DFT results

[DFT-r2SCAN] Sc₃PdCu₂Al₃ (P6̄2m): unscreened Drude plasma energy = 4.02 eV, minimum unscreened plasma energy over polarizations = 3.03 eV, lowest plasmon energy = 14.52 eV, −ε1/ε2 at 633 nm = 0.14, opaque-surface solar absorptance α_sol = 42 %, visible light transmittance of a 10 nm film = 24 %
[DFT-r2SCAN] Nb₄VMo₅ (P4/mmm): unscreened Drude plasma energy = 7.85 eV, minimum unscreened plasma energy over polarizations = 7.31 eV, lowest plasmon energy = 11.16 eV, −ε1/ε2 at 633 nm = 0.11, opaque-surface solar absorptance α_sol = 32 %, visible light transmittance of a 10 nm film = 17 %
[r²SCAN+rVV10] RbPtP (P-6m2): unscreened Drude plasma energy = 5.80 eV, minimum unscreened plasma energy over polarizations = 0.55 eV, lowest plasmon energy = 3.10 eV, above-plasmon transparency window width = 0.00 eV, −ε1/ε2 at 633 nm = 1.3, opaque-surface solar absorptance α_sol = 44 %
[DFT-r2SCAN] Fe2Ge (P-3m1): unscreened Drude plasma energy = 5.27 eV, minimum unscreened plasma energy over polarizations = 4.58 eV, lowest plasmon energy = 20.22 eV, −ε1/ε2 at 633 nm = 0.05, opaque-surface solar absorptance α_sol = 39 %, visible light transmittance of a 10 nm film = 23 %
[DFT-r2SCAN] In₃Ga₄Sn₂ (P1̄): unscreened Drude plasma energy = 6.36 eV, minimum unscreened plasma energy over polarizations = 5.15 eV, lowest plasmon energy = 12.49 eV, −ε1/ε2 at 633 nm = 1.2, opaque-surface solar absorptance α_sol = 18 %, visible light transmittance of a 10 nm film = 12 %
[DFT-r2SCAN] B2 SmCd: unscreened Drude plasma energy = 3.91 eV, lowest plasmon energy = 8.84 eV, −ε1/ε2 at 633 nm = 0.05, opaque-surface solar absorptance α_sol = 46 %, visible light transmittance of a 10 nm film = 29 %, interband ε2 averaged over 800–2500 nm = 24
[DFT-r2SCAN] HfPtZn₂ (Cmcm): unscreened Drude plasma energy = 4.43 eV, minimum unscreened plasma energy over polarizations = 4.26 eV, lowest plasmon energy = 14.31 eV, −ε1/ε2 at 633 nm = 0.13, opaque-surface solar absorptance α_sol = 39 %, visible light transmittance of a 10 nm film = 27 %
[r²SCAN+rVV10] La2Ni2Te (P-6m2): unscreened Drude plasma energy = 2.20 eV, minimum unscreened plasma energy over polarizations = 1.28 eV, lowest plasmon energy = 12.92 eV, opaque-surface solar absorptance α_sol = 54 %, visible light transmittance of a 10 nm film = 32 %, hyperbolic window width = 0.00 eV
[DFT-r2SCAN] CaYPd₄ (F4̄3m): unscreened Drude plasma energy = 3.85 eV, lowest plasmon energy = 8.28 eV, −ε1/ε2 at 633 nm = 0.26, opaque-surface solar absorptance α_sol = 40 %, visible light transmittance of a 10 nm film = 27 %, interband ε2 averaged over 800–2500 nm = 40
[DFT-r2SCAN] Pd₅SnAs (P4/mmm): unscreened Drude plasma energy = 4.51 eV, minimum unscreened plasma energy over polarizations = 4.42 eV, −ε1/ε2 at 633 nm = 0.33, opaque-surface solar absorptance α_sol = 39 %, visible light transmittance of a 10 nm film = 22 %, hyperbolic window width = 0.00 eV
[DFT-r2SCAN] Sc4Pt3Ga (R-3m): unscreened Drude plasma energy = 4.56 eV, minimum unscreened plasma energy over polarizations = 3.75 eV, lowest plasmon energy = 13.03 eV, −ε1/ε2 at 633 nm = 0.49, opaque-surface solar absorptance α_sol = 40 %, visible light transmittance of a 10 nm film = 50 %
[DFT-r2SCAN] HfPd₂Bi (P4/mmm): unscreened Drude plasma energy = 5.05 eV, minimum unscreened plasma energy over polarizations = 3.68 eV, lowest plasmon energy = 12.56 eV, opaque-surface solar absorptance α_sol = 44 %, visible light transmittance of a 10 nm film = 24 %, hyperbolic window width = 0.00 eV